Calculated properties

crystal, theory, W_sep [J m-2], shortest distance across the interface [angstrom], interfacial dipole energy [eV]
F-43m BP(110) on top of Pnma GdScO3(100), r²SCAN+rVV10, 1.75, 1.46, 2.10
Pmc2_1 AlInN2(100) [wurtzite (11-20)] on top of R-3 CaSnF6(01-12), r²SCAN+rVV10, 2.28, 1.75, -0.44